DFT results

According to PBEsol, LiInSn2O6 (Pmm2) has a CBM effective mass of 0.22 m_0.
According to PBEsol, InAl2GaPAs3 (Pm) (+1.5% biaxial strain in the (001) plane) has a cell parameter a of 5.781 Å, a unit cell dimension b of 4.099 Å, a length of lattice vector c of 8.045 Å, a ρ of 4.305 g/cm³, a mean distance to the closest neighbouring atom of 2.447 Å and a minimum first-shell distance around P of 2.373 Å.
At the SevenNet-0 (machine-learned potential) level, Ga4InP5 (Imm2) (+1.5% uniaxial strain along [100]) shows a ΔE vs. the undeformed cell of 1.186 meV/atom and a uniaxial stress (+ tensile, − compressive) of 1.171 GPa.
At the LDA level, VPtGeSi (Pm) (-1.5% biaxial strain in the (001) plane) shows a density of states within about 0.2 eV of the Fermi energy of 0.636 states/eV per atom.
At the rSCAN level, MgSn5O6 (P4mm) (remark: doubtful: it includes the strain energy of another functional's geometry) shows an enthalpy of formation of -1.61 eV/atom.
At the LDA level, ScIn7N8 (C2/m) (remark: doubtful: the gap is so narrow that the bands may be crossed or inverted) shows a calculated smallest direct gap of 0.240 eV.
According to PBE, WZr (Cmmm) has a ρ of 12.26 g/cm³, a mean distance to the closest neighbouring atom of 2.886 Å, a cell parameter a of 3.315 Å, a unit cell dimension b of 4.756 Å, a length of lattice vector c of 4.726 Å and an average nearest-neighbor distance at the 8-coordinate Zr site of 2.892 Å.
According to LDA, Nb2S3Se (P-6m2) (P-6m2 order with 15% unlike pairs) (remark: doubtful: it includes the strain energy of another functional's geometry) has an enthalpy of formation of -1.28 eV/atom.
According to SevenNet-l3i5 (machine-learned potential), Ge2BiSbTe5 (P1) (P1 order with 33% unlike pairs) has a volume of 33.2 A^3/atom.
According to PBE, PtCoGeSi (Pm) (+3% biaxial strain in the (100) plane, other dimensions held) has a density of states within about 0.2 eV of the Fermi energy of 0.224 states/eV per atom.
At the PBE level, Al2GaN3 (Cm) shows a cell parameter a of 11.58 Å, a unit cell dimension b of 3.159 Å, a length of lattice vector c of 7.477 Å, a ρ of 4.165 g/cm³, a mean distance to the closest neighbouring atom of 1.912 Å and a lattice parameter β (conventional cell) of 104.9 deg.
According to r2SCAN, a sheet of Ge2PBr has an IP of 5.71 eV.